MACE-MPA-0 (machine-learned potential) predicts that HgZnTe2 (P-4m2) has a volume per atom of 33.3 A^3/atom.
DFT-PBEsol gives Ti3RuZn2 (P4/mmm, No. 123) a volume per atom of 14.6 A^3/atom.
GW (G₀W₀@HSE06) predicts that ZnAl2SiO6 (R3, No. 146) has a calculated bandgap of 7.96 eV.
DFT (r2SCAN) gives CaCdBi2S4Br2 (C2/m, No. 12) a static relative permittivity of 31.7.
HISS gives AuSn (Fm-3m, No. 225) (remark: doubtful) an average DOS within approximately ±0.4 eV of the Fermi level of 0.457 states/eV per atom.
PBEsol+D3(BJ) predicts that KMg4SbBi2 (P4/mmm, No. 123) (+2.4% strain along [001], no Poisson relaxation) has a calculated E_g (direct) of 0.657 eV.
DFT (r2SCAN) predicts that Ga4SiGe3O14 (R-3m, No. 166) has a volume per atom of 9.4 A^3/atom.
PET-OMAD-S (machine-learned potential) predicts that CuBS2 (P21, No. 4) has a volume per atom of 15.1 A^3/atom.
DFT (r2SCAN) gives Ta2Al3Sn (Fmmm, No. 69) a volume per atom of 21.7 A^3/atom.
DFT (r2SCAN) gives InAlGa2AsSb3 (Pm, No. 6) a mean bond length at the Al site for 4-fold coordination of 2.644 Å and a mean bond length at the Ga site for 4-fold coordination of 2.629 Å.
hybrid DFT (HSE06) gives Hf2MoAg (Fm-3m, No. 225) (remark: doubtful: it includes the strain energy of another functional's geometry) a formation energy per atom of 0.02 eV/atom.
SevenNet-0 (machine-learned potential) gives HfPtCu2 (P4/mmm, No. 123) a bulk modulus K of 152 GPa.
hybrid DFT (HSE06) gives In3Al4P7 (R3m) a calculated E_g (direct) of 2.608 eV.
DFT (r2SCAN) predicts that VPd2 (Cmcm, No. 63) (fixed VCu2 cell) (remark: without LO-TO splitting) has a highest-frequency Γ mode without LO–TO splitting of 326 cm⁻¹.
HISS gives FrRbAg2TeSe (C2/m, No. 12) a volume per atom of 34.3 A^3/atom.
DFT (LDA) gives AgBSe2 (Cc, No. 9) (at 4 GPa) a volume per atom of 18.2 A^3/atom.
DFT-PBEsol predicts that scheelite-type barium tungsten oxide (I41/a, No. 88) (-2% (001) biaxial strain) has a volume per atom of 16.1 A^3/atom.
DFT (r2SCAN) gives lead tetragermanate (PbGe4O9) (C2, No. 5) a calculated bandgap of 4.34 eV.
DFT-PBEsol gives Pd7Sb (Fm-3m, No. 225) a volume per atom of 15.2 A^3/atom.
GFN1-xTB (tight binding) gives ZrV5N6 (P-3m1) (remark: doubtful: it relaxed to a cell whose proportions differ from the given one's by over 8%) a volume per atom of 8.6 A^3/atom.
PET-MAD-S 1.6 (machine-learned potential) gives Ba4SbTe2Cl (I4/mmm) a G_H of 17.57 GPa, a Young's modulus E in the Hill approximation of 43.48 GPa, an elastic stiffness c11 of 73.02 GPa, an elastic stiffness c12 of 8.67 GPa, an elastic stiffness c13 of 8.43 GPa and an elastic stiffness c33 of 53.73 GPa.
rigid-ion Morse (force field) predicts that barium aluminum oxide (BaAl2O4) (P6322, No. 182) (uniaxially strained by -0.75% along [1-100]) (remark: without LO-TO splitting) has a highest-frequency Γ mode without LO–TO splitting of 909 cm⁻¹.
hybrid DFT (HSE06) gives Li2TlAsS4 (I-42m) a volume per atom of 22.9 A^3/atom.
DFT (r2SCAN) gives Cd4STe3 (R3m, No. 160) a volume per atom of 32.6 A^3/atom.